DFT results

crystal  case  theory  remark  ΔEf of the most stable configuration among the sites, q = +1 [eV]  formation energy at the energetically preferred site for net charge -1, taking only the hydride form for the -1 state [eV]
interstitial H in loosely packed, low-density amorphous InGaZnO₄ (5.53 g/cm³)  168-atom cell, configuration 6, Fermi energy at the conduction band edge, ½H₂ reference  HSE06  a learned potential made the glass; not checked against measurements  -0.83  0.55